Simulation summary

tetragonal Zr2Sn (I4/mmm); r2SCAN meta-GGA; wavenumber of the lowest-lying optical phonon at the Brillouin zone centre (negative if imaginary): 153.1 cm^-1; phonon-limited basal-plane resistivity at 300 K: 58.79 micro-ohm cm; ρph(300 K) along c: 30.69 micro-ohm cm; λ: 0.221; electron mean free path λ (300 K): 9.176 nm
tetragonal AgGa3As2S2 (P-4m2), cell parameters taken from AgGa3As2Se2; optB88-vdW; wavenumber of the lowest-lying optical phonon at the Brillouin zone centre (negative if imaginary): -94.59 cm^-1
tetragonal HfTiNb2Ge2 (I4mm); DFT (PBEsol); wavenumber of the lowest-lying optical phonon at the Brillouin zone centre (negative if imaginary): 98.46 cm^-1
orthorhombic Cd3STe2 (Imm2), under biaxial strain of -3% in the (001) plane, other dimensions fixed; AM05; wavenumber of the lowest-lying optical phonon at the Brillouin zone centre (negative if imaginary): 19.27 cm^-1
Cs2CdS2 (Ibam); DFT-LDA; wavenumber of the lowest-lying optical phonon at the Brillouin zone centre (negative if imaginary): 44.51 cm^-1
trigonal GaGeP (P3m1); DFT-LDA; wavenumber of the lowest-lying optical phonon at the Brillouin zone centre (negative if imaginary): 63.59 cm^-1
tetragonal vanadium diantimonide (VSb2) (I4/mcm); SG4; wavenumber of the lowest-lying optical phonon at the Brillouin zone centre (negative if imaginary): 112.7 cm^-1
rhombohedral MgAl2Se4 (R-3m); r2SCAN+D3(BJ); wavenumber of the lowest-lying optical phonon at the Brillouin zone centre (negative if imaginary): 42.14 cm^-1; average lattice thermal conductivity at 300 K: 11.64 W m-1 K-1; lattice thermal conductivity κ⊥ (normal to c) at 300 K: 16.78 W m-1 K-1; c-axis phonon thermal conductivity κph at T = 300 K: 1.368 W m-1 K-1; Tr(κL)/3 at 300 K with zero isotopic mass variance: 12.46 W m-1 K-1